Computed values

With DFT (r2SCAN), we obtain for Ba2RhPd3Sb4 in P-4m2 a real part of the dielectric constant at a wavelength of 633 nm of -3.6 and an absorptive part ε_2 of the complex permittivity for 633 nm light of 9.4.
With DFT (r2SCAN), we obtain for tetragonal MnRh2Cu in No. 123 a shear modulus of 77.4 GPa, an E-modulus of 204 GPa, a Poisson's ratio σ of 0.32, a calculated density of 10.2 g/cc, a B of 189 GPa and an elastic anisotropy (universal index) of 2.2.
With DFT (r2SCAN), we obtain for rhombohedral Pd6BiSe in No. 166 an electron occupation of the 4p subshell per selenium atom of 4.2 and a centroid of the occupied Se 4p PDOS (E_F = 0) of -5.02 eV.
Calculations on orthorhombic Zr2Zn2In in No. 65 with DFT (r2SCAN) yield a reflectance at a wavelength of 450 nm of 51 %, a reflectance at a wavelength of 550 nm of 51 %, a reflectance at a wavelength of 633 nm of 52 % and a reflectance at a wavelength of 650 nm of 52 %.